First-principles data

compound	system	functional	maximum PM-phase persistent d-shell moment [μB]	largest instantaneous d-shell moment m_inst [μB]
rutile-type iridium dioxide	Co replacing Ir, 12.5% Co substitution	PBEsol+DMFT	0.182	1.204